Simulation summary

* Mn11Ge8 (100) in Pnma, No. 62: RPBE DFT (RPBE) adsorption energy for H* -0.65 eV
* KInO2 in R-3m, No. 166: r²SCAN bulk modulus 101 GPa
* Cu2ZnSiTe4 in I-4: HSE calculated band gap 1.3 eV; vs measured: Cu2ZnSiTe4 (tetragonal, I-42m): band gap 1.47 eV
* LaOs2As2 in P4/nmm, No. 129, treated as non-magnetic: r2SCAN+rVV10 ρ_calc 12.07 g/cm3, cohesive energy Ec 6.02 eV per atom, DOS at the Fermi level 0.52 per eV per atom